| Compound | Symmetry | Case | Method | Remark | Result |
|---|---|---|---|---|---|
| zinc-blende AlP | - | Si in an interstitial position (Si_i) | HSE06 | a lower state may be missing; a charge may not be stable; this method missed its lab check on levels | emission width at 300 K (hole capture at charge +1) 0.46 eV |
| AlSb | - | Mo in an interstitial position (Mo_i) | DD-RSH-CAM | a lower state may be missing; this method missed its lab check on levels | emission width at 300 K (electron capture at charge +1) 0.21 eV |
| HfSiO4 | I41/amd | B replacing O (BO) | HSE06 | a charge may not be stable | emission width at 300 K (hole capture at charge +2) 0.99 eV |
| baddeleyite-type HfO2 | - | Rh replacing Hf (RhHf) | HSE06 | - | emission width at 300 K (electron capture at charge 0) 0.61 eV |
| monoclinic ZrO2 | - | Cl in an interstitial position (Cl_i) | DD-RSH-CAM | a lower state may be missing; a charge may not be stable; this method missed its lab check on levels | emission width at 300 K (electron capture at charge 0) 0.77 eV |
| α-Si3N4 | P31c | C replacing N (CN), on the 2a site with 3 Si neighbours at a mean 1.73 Å | DD-RSH-CAM | this method missed its lab check on levels | emission width at 300 K (electron capture at charge 0) 0.71 eV |
| CuAu-ordered Ga0.5Al0.5As | P-4m2 | Cu replacing Ga (CuGa), an ordered alloy | DD-RSH-CAM | may be too deep; this method missed its lab check on levels | emission width at 300 K (hole capture at charge -2) 0.22 eV |
| α-quartz SiO2 | P3221 | Li in an interstitial position (Li_i) | HSE06 | a lower state may be missing; this method missed its lab check on levels | emission width at 300 K (hole capture at charge 0) 1.19 eV |